Relaxed structures from a DFT study of Gd on Zn's site in MgZn7Se8 (F-43m)

They can include metastable forms and reference structures, such as a clean host or a free molecule. Learned potentials proposed many of the starting structures, and made any amorphous part.

A periodic cell (GdMg4Se32Zn27, charge +1), relaxed in r2SCAN:
64
Lattice="0 11.4043 0 -11.4043 0 0 0 0 11.4043" pbc="T T T"
Zn -8.561 2.843 -0.001
Zn -2.847 8.558 0.003
Se -4.265 1.4 1.401
Se -7.159 4.244 1.444
Se -1.4 4.264 1.396
Se -10.002 7.141 1.4
Se -7.14 10.002 1.396
Se -1.455 9.951 1.447
Se -9.948 1.458 1.453
Se -4.244 7.162 1.451
Zn -8.565 0 2.837
Zn -5.737 2.776 2.778
Zn 0.001 2.843 2.843
Zn -8.631 5.665 2.776
Zn -2.785 5.722 2.776
Zn -5.683 8.621 2.78
Zn -0.013 8.558 2.839
Zn -2.847 11.393 2.842
Se -4.125 4.112 4.12
Se -7.294 7.278 4.12
Se -7.167 1.446 4.236
Se -9.954 4.235 4.24
Se -1.458 7.16 4.237
Se -4.243 9.946 4.24
Se -1.404 1.401 4.259
Se -10.004 10.001 4.256
Zn -11.403 0 5.699
Mg -5.699 0.004 5.695
Zn -8.618 2.78 5.676
Zn -2.78 2.774 5.732
Mg -11.403 5.703 5.694
Gd -5.673 5.733 5.668
Zn -8.631 8.625 5.73
Zn -2.783 8.619 5.679
Se -9.996 1.405 7.14
Se -1.402 10.003 7.137
Se -4.243 1.45 7.163
Se -7.252 4.15 7.248
Se -1.448 4.245 7.156
Se -9.956 7.162 7.16
Se -7.159 9.955 7.154
Se -4.125 7.277 7.291
Zn -2.847 0 8.557
Zn -5.678 2.787 8.617
Zn -0.007 2.841 8.557
Zn -8.621 5.723 8.611
Zn -2.78 5.665 8.628
Zn -5.739 8.621 8.626
Zn 0 8.557 8.557
Zn -8.56 11.396 8.558
Se -1.459 1.455 9.943
Se -9.948 9.944 9.943
Se -7.141 1.408 9.992
Se -4.239 4.236 9.955
Se -9.997 4.261 9.99
Se -1.404 7.141 9.998
Se -7.169 7.16 9.95
Se -4.264 9.999 9.996
Mg -11.4 0.003 11.396
Zn -5.702 0 11.398
Zn -2.844 2.837 11.403
Zn -11.402 5.702 11.398
Mg -5.7 5.704 11.397
Zn -8.562 8.557 11.399

A periodic cell (GdMg4Se32Zn27, charge -1), relaxed in r2SCAN with forces of up to 0.16 eV/Å left:
64
Lattice="0 11.4043 0 -11.4043 0 0 0 0 11.4043" pbc="T T T"
Zn -11.381 5.785 0.048
Zn -8.681 8.529 0.04
Se -4.228 1.347 1.337
Se -1.449 4.286 1.346
Se -10.002 1.438 1.44
Se -7.145 4.158 1.372
Se -1.467 9.918 1.428
Se -7.172 9.987 1.38
Se -9.943 7.072 1.467
Se -4.267 7.173 1.453
Zn -5.717 2.712 2.722
Zn -0.118 2.813 2.797
Zn -2.802 5.72 2.787
Zn -11.374 8.493 2.765
Zn -5.689 8.654 2.793
Zn -8.615 11.363 2.827
Zn -2.844 11.367 2.821
Zn -7.908 5.044 3.521
Se -4.114 4.076 4.091
Se -7.147 1.363 4.165
Se -10.194 4.24 4.155
Se -1.489 7.19 4.224
Se -7.25 7.407 4.173
Se -4.243 9.973 4.241
Se -1.449 1.361 4.263
Se -10.061 9.995 4.262
Zn -8.11 3.351 5.242
Gd -5.858 5.56 5.635
Zn -11.363 0.066 5.741
Zn -2.791 2.786 5.721
Mg -0.051 5.709 5.689
Zn -2.819 8.61 5.682
Zn -8.644 8.657 5.731
Mg -5.731 11.392 5.712
Se -9.912 1.513 7.025
Se -1.409 10.014 7.112
Se -4.272 1.466 7.171
Se -1.497 4.255 7.176
Se -9.968 7.156 7.161
Se -4.197 7.256 7.221
Se -7.205 9.979 7.191
Se -7.271 4.122 7.485
Zn -8.658 0.068 8.513
Zn -11.372 2.804 8.475
Zn -0.032 8.568 8.545
Zn -2.865 11.39 8.534
Zn -2.844 5.718 8.597
Zn -5.761 8.59 8.587
Zn -5.678 2.745 8.715
Zn -8.669 5.739 8.69
Se -1.47 1.46 9.893
Se -9.975 9.952 9.916
Se -7.178 1.357 10.026
Se -10.081 4.263 10.01
Se -4.247 4.256 9.967
Se -1.429 7.147 9.984
Se -7.205 7.201 9.973
Se -4.292 9.983 9.964
Zn -8.624 2.827 11.377
Zn -2.842 2.845 11.367
Mg -5.743 5.717 11.402
Zn -2.875 8.554 11.378
Zn -5.733 11.363 11.396
Mg -0.04 11.393 11.366

A periodic cell (GdMg4Se32Zn27, charge +1), relaxed in r2SCAN:
64
Lattice="0 11.4043 0 -11.4043 0 0 0 0 11.4043" pbc="T T T"
Se -9.796 1.309 1.321
Se -1.601 4.446 1.254
Se -4.286 1.425 1.425
Se -9.977 7.139 1.421
Se -4.269 7.193 1.442
Se -7.106 9.958 1.413
Se -7.159 4.247 1.455
Se -1.457 9.947 1.456
Gd -0.016 2.882 2.816
Zn -8.488 5.772 2.825
Zn -2.919 11.336 2.829
Zn -5.708 2.851 2.852
Zn -2.933 5.776 2.877
Zn -5.702 8.557 2.85
Zn -0.006 8.553 2.852
Zn -8.487 11.323 2.889
Se -7.161 1.459 4.243
Se -1.461 7.161 4.241
Se -4.284 4.279 4.276
Se -7.103 7.152 4.284
Se -4.264 9.921 4.26
Se -9.976 9.963 4.283
Se -1.561 1.29 4.413
Se -9.8 4.376 4.391
Mg -5.7 0.002 5.7
Zn -5.701 5.708 5.709
Zn -2.856 8.545 5.71
Zn -8.538 8.554 5.715
Zn -8.488 2.812 5.783
Zn -2.918 2.875 5.77
Mg -0.019 5.767 5.764
Zn -11.379 11.335 5.77
Se -9.976 1.417 7.143
Se -7.107 4.288 7.147
Se -4.276 7.13 7.128
Se -1.438 9.958 7.149
Se -4.263 1.443 7.184
Se -1.456 4.246 7.161
Se -9.923 7.18 7.179
Se -7.147 9.951 7.157
Zn -5.702 2.853 8.548
Zn -2.853 5.706 8.547
Zn -11.393 8.557 8.548
Zn -0.005 2.85 8.553
Zn -8.544 5.71 8.558
Zn -5.702 8.554 8.552
Zn -8.538 11.391 8.553
Zn -2.855 11.4 8.56
Se -1.461 1.463 9.945
Se -4.271 4.261 9.915
Se -7.153 7.162 9.942
Se -1.437 7.163 9.944
Se -9.923 9.926 9.926
Se -7.103 1.418 9.953
Se -9.977 4.282 9.967
Se -4.275 9.98 9.974
Zn -2.937 2.824 11.331
Zn -8.485 2.879 11.331
Zn -11.382 5.782 11.327
Mg -0.019 11.341 11.336
Mg -5.703 5.709 11.4
Zn -8.543 8.546 11.395
Zn -2.855 8.562 11.399
Zn -5.7 11.398 11.397

A periodic cell (GdMg4Se32Zn27, charge -1), relaxed in r2SCAN with forces of up to 0.15 eV/Å left:
64
Lattice="0 11.4043 0 -11.4043 0 0 0 0 11.4043" pbc="T T T"
Mg -0.112 0.013 0.019
Zn -2.286 2.286 0.526
Se -9.728 1.296 1.312
Se -1.586 4.57 1.284
Se -4.49 1.408 1.376
Se -7.189 4.267 1.439
Se -9.981 7.129 1.423
Se -4.355 7.178 1.444
Se -1.453 9.795 1.408
Se -7.142 9.905 1.419
Zn -2.26 0.552 2.255
Gd -0.155 2.766 2.739
Zn -5.772 2.827 2.832
Zn -8.514 5.754 2.837
Zn -2.977 5.807 2.883
Zn -0.032 8.5 2.876
Zn -5.674 8.609 2.928
Zn -8.481 11.305 2.888
Se -4.162 10.002 4.142
Se -7.189 1.438 4.273
Se -9.84 4.34 4.349
Se -4.325 4.269 4.268
Se -1.503 7.149 4.278
Se -7.13 7.156 4.293
Se -10.005 9.958 4.285
Se -1.558 1.287 4.569
Mg -5.663 11.323 5.63
Zn -5.734 5.711 5.715
Mg -0.021 5.735 5.74
Zn -8.57 8.543 5.725
Zn -2.964 8.59 5.658
Zn -8.521 2.825 5.762
Zn -2.967 2.878 5.801
Zn -11.39 11.309 5.825
Se -9.978 1.419 7.141
Se -7.132 4.287 7.147
Se -4.305 7.122 7.125
Se -7.175 9.948 7.145
Se -1.48 9.915 7.147
Se -4.347 1.435 7.168
Se -1.493 4.27 7.151
Se -9.968 7.182 7.182
Zn -0.033 2.864 8.512
Zn -8.568 5.715 8.532
Zn -5.741 8.533 8.534
Zn -2.924 11.373 8.505
Zn -5.674 2.907 8.596
Zn -2.956 5.65 8.587
Zn -0.027 8.574 8.571
Zn -8.577 11.378 8.56
Se -1.461 1.404 9.798
Se -7.14 1.42 9.907
Se -7.181 7.143 9.939
Se -1.473 7.147 9.912
Se -4.185 4.148 9.99
Se -10.004 4.286 9.954
Se -9.975 9.947 9.952
Se -4.326 9.964 9.961
Zn -8.487 2.879 11.311
Mg -5.671 5.633 11.327
Zn -11.396 5.81 11.311
Zn -8.581 8.545 11.381
Zn -2.924 8.5 11.375
Zn -5.799 11.372 11.374

A periodic cell (GdMg8Se64Zn55, charge +1), relaxed in r2SCAN with forces of up to 0.11 eV/Å left:
128
Lattice="-11.4043 0 11.4043 0 11.4043 11.4043 -11.4043 11.4043 0" pbc="T T T"
Zn -2.838 2.838 0.013
Mg -5.702 5.698 0.011
Zn -8.566 8.565 0.014
Zn -2.84 0.015 2.839
Zn -0.014 2.838 2.838
Zn -11.392 8.565 2.841
Zn -8.566 11.393 2.841
Zn -5.703 2.855 2.856
Zn -8.551 5.705 2.855
Zn -2.857 5.701 2.857
Zn -5.706 8.549 2.855
Se -4.279 4.274 4.279
Se -7.129 7.125 4.279
Se -9.975 9.974 4.277
Se -12.833 12.832 4.277
Mg -5.704 0.008 5.704
Zn -8.551 2.855 5.705
Zn -2.857 2.855 5.702
Mg -11.393 5.698 5.704
Zn -5.704 5.702 5.703
Mg -0.01 5.699 5.703
Zn -8.552 8.55 5.702
Zn -2.856 8.549 5.705
Zn -14.181 8.627 5.672
Zn -11.407 11.403 5.687
Mg -5.703 11.391 5.703
Zn -8.63 14.178 5.676
Se -7.129 4.275 7.129
Se -4.279 7.125 7.129
Se -12.807 10.002 7.145
Se -10.009 12.799 7.142
Se -9.942 7.156 7.16
Se -7.16 9.94 7.16
Se -15.652 12.866 7.16
Se -12.869 15.648 7.159
Zn -5.706 2.854 8.55
Zn -8.57 0.014 8.569
Zn -11.394 2.837 8.569
Zn -14.181 5.673 8.63
Zn -8.55 5.701 8.551
Zn -2.856 5.704 8.55
Zn -5.702 8.55 8.551
Zn -17.14 8.628 8.629
Zn -11.388 8.551 8.552
Zn -0.015 8.566 8.565
Zn -14.259 11.424 8.554
Zn -8.551 11.39 8.551
Zn -2.841 11.394 8.565
Zn -5.676 14.18 8.631
Zn -11.422 14.259 8.551
Zn -8.631 17.136 8.63
Se -7.159 7.156 9.943
Se -9.947 9.947 9.947
Se -12.859 12.859 9.95
Se -15.651 15.646 9.941
Se -9.977 4.273 9.976
Se -12.805 7.141 10.007
Se -15.667 10.002 10.005
Se -4.277 9.974 9.975
Se -18.535 12.831 9.977
Se -7.142 12.799 10.009
Se -10.008 15.666 10.008
Se -12.834 18.531 9.975
Zn -8.57 2.836 11.393
Zn -11.406 5.683 11.406
Mg -5.703 5.698 11.394
Zn -14.261 8.551 11.423
Zn -8.552 8.551 11.387
Zn -2.841 8.565 11.391
Zn -17.127 11.402 11.404
Mg -11.404 11.401 11.405
Zn -5.687 11.403 11.406
Zn -14.259 14.257 11.387
Zn -8.553 14.259 11.421
Zn -11.405 17.123 11.404
Mg -11.406 22.803 11.407
Se -12.836 4.273 12.836
Se -10.005 7.142 12.806
Se -18.535 9.973 12.836
Se -7.145 10.001 12.807
Se -15.668 12.8 12.802
Se -4.277 12.833 12.833
Se -18.573 15.639 12.848
Se -12.804 15.665 12.803
Se -9.976 18.531 12.834
Se -15.645 18.569 12.847
Se -15.652 7.156 12.87
Se -12.863 9.946 12.863
Se -21.355 12.856 12.863
Se -9.949 12.86 12.86
Se -7.16 15.648 12.868
Se -12.863 21.349 12.863
Zn -8.629 5.672 14.182
Zn -5.673 8.627 14.183
Zn -17.139 14.178 14.179
Zn -14.18 17.139 14.178
Zn -11.424 8.55 14.26
Zn -14.261 11.388 14.259
Zn -8.554 11.424 14.259
Zn -11.388 14.258 14.257
Se -15.524 15.522 15.524
Se -18.679 18.675 15.54
Se -18.57 12.848 15.647
Se -21.364 15.638 15.645
Se -12.848 18.567 15.644
Se -15.641 21.364 15.642
Se -12.869 7.155 15.653
Se -15.651 9.938 15.651
Se -10.005 10.002 15.666
Se -12.802 12.799 15.667
Se -7.16 12.866 15.652
Se -9.941 15.647 15.65
Zn -8.629 8.628 17.138
Zn -11.405 11.402 17.125
Zn -14.179 14.177 17.137
Gd -17.107 17.078 17.113
Se -12.836 9.973 18.535
Se -9.978 12.832 18.535
Se -15.647 12.849 18.571
Se -12.849 15.639 18.572
Se -21.366 18.567 18.572
Se -18.574 21.365 18.574
Se -18.688 15.527 18.687
Se -15.536 18.679 18.681
Se -12.862 12.855 21.355
Se -15.645 15.639 21.364
Se -18.572 18.565 21.366
Se -21.354 21.348 21.355

A periodic cell (GdMg4Se32Zn27, charge +1), relaxed in HSE06:
64
Lattice="0 11.4043 0 -11.4043 0 0 0 0 11.4043" pbc="T T T"
Zn -8.561 2.843 -0.001
Zn -2.847 8.558 0.003
Se -4.265 1.4 1.401
Se -7.159 4.244 1.444
Se -1.4 4.264 1.396
Se -10.002 7.141 1.4
Se -7.14 10.002 1.396
Se -1.455 9.951 1.447
Se -9.948 1.458 1.453
Se -4.244 7.162 1.451
Zn -8.565 0 2.837
Zn -5.737 2.776 2.778
Zn 0.001 2.843 2.843
Zn -8.631 5.665 2.776
Zn -2.785 5.722 2.776
Zn -5.683 8.621 2.78
Zn -0.013 8.558 2.839
Zn -2.847 11.393 2.842
Se -4.125 4.112 4.12
Se -7.294 7.278 4.12
Se -7.167 1.446 4.236
Se -9.954 4.235 4.24
Se -1.458 7.16 4.237
Se -4.243 9.946 4.24
Se -1.404 1.401 4.259
Se -10.004 10.001 4.256
Zn -11.403 0 5.699
Mg -5.699 0.004 5.695
Zn -8.618 2.78 5.676
Zn -2.78 2.774 5.732
Mg -11.403 5.703 5.694
Gd -5.673 5.733 5.668
Zn -8.631 8.625 5.73
Zn -2.783 8.619 5.679
Se -9.996 1.405 7.14
Se -1.402 10.003 7.137
Se -4.243 1.45 7.163
Se -7.252 4.15 7.248
Se -1.448 4.245 7.156
Se -9.956 7.162 7.16
Se -7.159 9.955 7.154
Se -4.125 7.277 7.291
Zn -2.847 0 8.557
Zn -5.678 2.787 8.617
Zn -0.007 2.841 8.557
Zn -8.621 5.723 8.611
Zn -2.78 5.665 8.628
Zn -5.739 8.621 8.626
Zn 0 8.557 8.557
Zn -8.56 11.396 8.558
Se -1.459 1.455 9.943
Se -9.948 9.944 9.943
Se -7.141 1.408 9.992
Se -4.239 4.236 9.955
Se -9.997 4.261 9.99
Se -1.404 7.141 9.998
Se -7.169 7.16 9.95
Se -4.264 9.999 9.996
Mg -11.4 0.003 11.396
Zn -5.702 0 11.398
Zn -2.844 2.837 11.403
Zn -11.402 5.702 11.398
Mg -5.7 5.704 11.397
Zn -8.562 8.557 11.399

A periodic cell (GdMg4Se32Zn27, net moment 1 μB), relaxed in HSE06 with forces of up to 0.22 eV/Å left:
64
Lattice="0 11.4043 0 -11.4043 0 0 0 0 11.4043" pbc="T T T"
Zn -2.845 2.839 0
Zn -2.844 8.561 0.001
Se -4.265 1.397 1.4
Se -9.949 1.456 1.448
Se -7.16 4.244 1.447
Se -1.397 4.257 1.394
Se -10.007 7.138 1.399
Se -7.148 10.006 1.392
Se -1.454 9.95 1.449
Se -4.248 7.158 1.45
Zn -5.733 2.778 2.773
Zn -0.002 2.841 2.843
Zn -8.627 5.67 2.773
Zn -2.777 5.715 2.77
Zn -5.69 8.629 2.771
Zn -0.009 8.56 2.839
Zn -8.564 11.401 2.84
Zn -2.844 11.395 2.841
Se -4.131 4.122 4.127
Se -7.283 7.274 4.126
Se -7.16 1.446 4.239
Se -9.956 4.244 4.241
Se -1.456 7.156 4.242
Se -4.247 9.947 4.244
Se -1.403 1.398 4.261
Se -10.007 10.001 4.259
Zn -11.402 0.002 5.702
Zn -8.616 2.785 5.678
Zn -2.776 2.777 5.728
Gd -5.698 5.707 5.689
Mg -0.003 5.699 5.699
Zn -8.628 8.628 5.727
Zn -2.775 8.627 5.685
Mg -5.705 11.401 5.7
Se -9.996 1.407 7.135
Se -1.397 10.007 7.142
Se -4.244 1.448 7.154
Se -7.253 4.149 7.249
Se -1.451 4.244 7.155
Se -9.957 7.16 7.153
Se -7.16 9.952 7.154
Se -4.131 7.271 7.277
Zn -5.681 2.788 8.613
Zn 0 2.846 8.553
Zn -8.617 5.721 8.61
Zn -2.776 5.669 8.623
Zn -5.734 8.626 8.622
Zn -0.002 8.558 8.559
Zn -8.556 11.403 8.552
Zn -2.847 11.401 8.558
Se -1.454 1.455 9.943
Se -9.947 9.95 9.944
Se -7.14 1.408 9.991
Se -4.243 4.244 9.954
Se -9.995 4.264 9.99
Se -1.402 7.139 10.002
Se -7.16 7.159 9.951
Se -4.267 10.001 10.002
Zn -5.708 0.002 11.399
Mg 0 -0.001 11.399
Zn -8.557 2.847 11.399
Zn -11.402 5.696 11.397
Mg -5.706 5.699 11.402
Zn -8.564 8.556 11.402

A periodic cell (GdMg4Se32Zn27, charge -1), relaxed in HSE06:
64
Lattice="0 11.4043 0 -11.4043 0 0 0 0 11.4043" pbc="T T T"
Zn -8.685 8.526 0.044
Zn -11.38 5.782 0.061
Se -4.227 1.353 1.343
Se -10.004 1.427 1.44
Se -7.143 4.171 1.37
Se -1.449 4.277 1.35
Se -1.462 9.924 1.434
Se -7.181 9.991 1.37
Se -9.923 7.053 1.488
Se -4.272 7.168 1.457
Zn -5.72 2.717 2.726
Zn -0.116 2.806 2.798
Zn -2.798 5.71 2.789
Zn -11.374 8.486 2.768
Zn -5.698 8.664 2.785
Zn -8.615 11.359 2.836
Zn -2.846 11.368 2.831
Zn -7.939 5.061 3.507
Se -4.118 4.08 4.091
Se -7.146 1.361 4.173
Se -10.202 4.24 4.163
Se -1.49 7.185 4.228
Se -7.263 7.415 4.156
Se -4.25 9.972 4.248
Se -1.442 1.356 4.268
Se -10.073 9.996 4.261
Zn -8.115 3.352 5.258
Gd -5.879 5.551 5.622
Zn -2.787 2.784 5.712
Mg -0.052 5.713 5.688
Zn -2.822 8.61 5.689
Zn -8.65 8.663 5.728
Mg -5.732 11.392 5.71
Zn -11.348 0.077 5.754
Se -9.883 1.543 7.005
Se -1.407 10.016 7.116
Se -4.27 1.456 7.164
Se -1.484 4.247 7.165
Se -9.972 7.156 7.153
Se -4.208 7.242 7.21
Se -7.2 9.98 7.185
Se -7.266 4.131 7.494
Zn -8.663 0.072 8.493
Zn -11.358 2.799 8.466
Zn -0.029 8.562 8.549
Zn -2.858 11.392 8.543
Zn -2.84 5.703 8.582
Zn -5.759 8.59 8.584
Zn -5.676 2.748 8.712
Zn -8.672 5.743 8.691
Se -1.454 1.461 9.895
Se -9.973 9.959 9.915
Se -7.188 1.362 10.015
Se -10.08 4.264 10.012
Se -4.25 4.265 9.97
Se -1.432 7.135 9.981
Se -7.202 7.2 9.978
Se -4.287 9.979 9.97
Zn -8.626 2.833 11.386
Zn -2.841 2.844 11.361
Mg -5.742 5.72 11.401
Zn -2.867 8.549 11.391
Zn -5.733 11.37 11.392
Mg -0.037 11.389 11.365

A periodic cell (GdMg4Se32Zn27, charge +1), relaxed in DD-RSH-CAM with forces of up to 0.13 eV/Å left:
64
Lattice="0 11.4043 0 -11.4043 0 0 0 0 11.4043" pbc="T T T"
Zn -8.559 2.845 0.003
Zn -2.847 8.557 0.007
Se -9.955 1.45 1.444
Se -4.259 1.397 1.4
Se -7.149 4.256 1.443
Se -1.397 4.256 1.394
Se -10.007 7.144 1.399
Se -7.149 10.006 1.392
Se -1.446 9.958 1.441
Se -4.256 7.15 1.451
Zn -8.564 0.003 2.841
Zn -11.4 2.841 2.844
Zn -5.734 2.771 2.773
Zn -8.634 5.669 2.773
Zn -2.778 5.716 2.771
Zn -5.689 8.627 2.773
Zn -0.015 8.556 2.842
Zn -2.847 11.389 2.844
Se -4.131 4.118 4.126
Se -7.287 7.274 4.126
Se -7.155 1.445 4.249
Se -1.403 1.398 4.255
Se -9.957 4.248 4.251
Se -1.457 7.148 4.25
Se -4.255 9.947 4.252
Se -10.007 10.002 4.254
Zn -11.401 0.002 5.699
Mg -5.699 0.002 5.695
Zn -8.62 2.781 5.68
Zn -2.777 2.771 5.729
Mg -11.402 5.704 5.694
Gd -5.68 5.724 5.675
Zn -8.634 8.628 5.728
Zn -2.777 8.625 5.684
Se -9.998 1.405 7.142
Se -4.254 1.447 7.15
Se -1.447 4.255 7.143
Se -9.959 7.15 7.148
Se -7.148 9.956 7.142
Se -1.397 10.006 7.142
Se -7.247 4.155 7.243
Se -4.13 7.272 7.282
Zn -2.848 0.003 8.557
Zn -5.683 2.784 8.617
Zn -0.008 2.844 8.555
Zn -8.622 5.72 8.613
Zn -2.776 5.668 8.63
Zn -11.4 8.557 8.558
Zn -5.735 8.626 8.628
Zn -8.558 11.395 8.555
Se -1.45 1.448 9.95
Se -7.146 1.406 9.993
Se -4.254 4.248 9.955
Se -9.997 4.258 9.993
Se -7.155 7.148 9.952
Se -1.402 7.144 10.001
Se -9.954 9.954 9.951
Se -4.261 10.002 10.001
Mg -11.4 0.003 11.396
Zn -5.704 0.003 11.398
Zn -2.846 2.839 11.398
Zn -11.401 5.7 11.397
Mg -5.7 5.705 11.398
Zn -8.563 8.555 11.396

A periodic cell (GdMg4Se32Zn27, charge -1), relaxed in DD-RSH-CAM with forces of up to 0.13 eV/Å left:
64
Lattice="0 11.4043 0 -11.4043 0 0 0 0 11.4043" pbc="T T T"
Zn -8.684 8.52 0.05
Zn -11.372 5.78 0.073
Se -7.143 4.182 1.348
Se -1.452 4.276 1.349
Se -10.01 1.418 1.433
Se -4.231 1.361 1.35
Se -1.448 9.922 1.429
Se -7.183 9.99 1.368
Se -9.894 7.026 1.513
Se -4.279 7.16 1.454
Zn -5.737 2.731 2.738
Zn -0.118 2.801 2.793
Zn -2.796 5.711 2.789
Zn -11.365 8.473 2.771
Zn -5.698 8.665 2.784
Zn -8.619 11.353 2.836
Zn -2.845 11.363 2.828
Zn -7.976 5.081 3.478
Se -4.117 4.084 4.094
Se -7.147 1.342 4.182
Se -10.222 4.246 4.17
Se -1.487 7.181 4.236
Se -7.256 7.412 4.163
Se -1.444 1.352 4.266
Se -10.08 9.993 4.261
Se -4.256 9.977 4.256
Zn -8.143 3.332 5.27
Gd -5.885 5.548 5.624
Zn -2.784 2.784 5.712
Mg -0.056 5.718 5.69
Zn -2.818 8.617 5.689
Zn -8.651 8.663 5.728
Mg -5.732 11.391 5.71
Zn -11.34 0.087 5.752
Se -9.859 1.564 6.982
Se -9.976 7.147 7.146
Se -1.398 10.023 7.118
Se -4.278 1.452 7.157
Se -1.48 4.256 7.159
Se -4.207 7.244 7.209
Se -7.194 9.986 7.179
Se -7.264 4.133 7.498
Zn -8.661 0.077 8.486
Zn -11.352 2.802 8.454
Zn -0.025 8.561 8.548
Zn -2.858 11.395 8.541
Zn -2.836 5.704 8.586
Zn -5.76 8.593 8.585
Zn -5.674 2.746 8.715
Zn -8.673 5.744 8.693
Se -1.441 1.456 9.894
Se -9.975 9.964 9.921
Se -7.191 1.358 10.016
Se -10.088 4.263 10.01
Se -4.254 4.273 9.975
Se -1.423 7.135 9.989
Se -7.196 7.196 9.983
Se -4.283 9.98 9.971
Zn -8.631 2.834 11.381
Zn -2.841 2.841 11.356
Mg -5.74 5.724 11.397
Zn -2.866 8.547 11.394
Zn -5.731 11.372 11.394
Mg -0.038 11.388 11.363

A periodic cell (GdMg4Se32Zn27, net moment 1 μB), relaxed in DD-RSH-CAM:
64
Lattice="0 11.4043 0 -11.4043 0 0 0 0 11.4043" pbc="T T T"
Mg -5.705 5.699 0
Zn -2.845 8.559 0.005
Se -9.955 1.45 1.442
Se -4.262 1.397 1.4
Se -7.153 4.251 1.443
Se -1.396 4.252 1.392
Se -10.007 7.14 1.4
Se -4.255 7.15 1.448
Se -7.152 10.007 1.39
Se -1.448 9.956 1.444
Zn -5.731 2.781 2.775
Zn -0.001 2.841 2.841
Zn -8.624 5.672 2.775
Zn -2.772 5.715 2.766
Zn -5.689 8.633 2.767
Zn -0.012 8.558 2.841
Zn -8.563 11.403 2.84
Zn -2.846 11.392 2.842
Se -4.129 4.128 4.127
Se -7.277 7.276 4.126
Se -7.151 1.439 4.244
Se -9.964 4.253 4.245
Se -1.454 7.149 4.249
Se -1.404 1.396 4.257
Se -4.254 9.95 4.251
Se -10.008 10.001 4.256
Zn -11.402 0.002 5.704
Zn -8.618 2.784 5.668
Zn -2.776 2.779 5.726
Gd -5.708 5.698 5.694
Mg -0.006 5.699 5.699
Zn -8.625 8.628 5.726
Zn -2.771 8.632 5.685
Mg -5.705 11.398 5.699
Se -9.994 1.409 7.136
Se -4.249 1.441 7.145
Se -1.447 4.251 7.149
Se -9.964 7.155 7.145
Se -7.153 9.956 7.149
Se -1.395 10.008 7.147
Se -7.276 4.127 7.272
Se -4.132 7.27 7.268
Zn -5.673 2.785 8.616
Zn -0.001 2.848 8.551
Zn -8.619 5.73 8.613
Zn -2.777 5.673 8.62
Zn -5.73 8.625 8.619
Zn -0.001 8.559 8.559
Zn -8.555 11.402 8.551
Zn -2.846 11.402 8.558
Se -1.447 1.449 9.949
Se -7.141 1.409 9.99
Se -9.994 4.263 9.989
Se -4.248 4.253 9.96
Se -1.403 7.142 10.003
Se -7.15 7.154 9.958
Se -9.954 9.956 9.95
Se -4.263 10.001 10.003
Zn -5.71 0.002 11.398
Mg 0 -0.001 11.399
Zn -8.555 2.848 11.4
Zn -2.844 2.84 11.402
Zn -11.402 5.694 11.397
Zn -8.563 8.557 11.4
